Simulation summary

1. Na3PS4 in Pmn21: r2SCAN+D3(BJ) heat of formation -1.06 eV per atom
2. NaLiSnO3 in C2: r2SCAN meta-GGA atomic volume 13.4 Å3/atom